Simulation summary

formula	symmetry	case	method	remark	γ_surf [J m⁻²]
tetragonal SrHfIr2Al (100) surface	No. 119	slab thickness = 4.2 Å	HSE06	doubtful: it includes the strain energy of another functional's geometry	1.35